Calculated properties

With harmonic transition-state theory on optB88-vdW//rev-vdW-DF2, we obtain for the surface reaction HCOOH(ads) → COOH(ads) + H(ads) on Rh(111) precovered with 1.9 ethylcyclopentadienyl groups per nm² (1.57 nm² of surface per periodic cell) (remark: the same calculation in rev-vdW-DF2 missed its lab check on clean surfaces' barriers) a log10 of the forward rate constant in s⁻¹ (200 °C) of 7.9, a log10 of the forward rate constant in s⁻¹ (300 °C) of 8.8, a log10 of the forward rate constant in s⁻¹ (400 °C) of 9.4 and a log10 of the backward rate constant in s⁻¹ (300 °C, per site at unit coverages) of 3.3.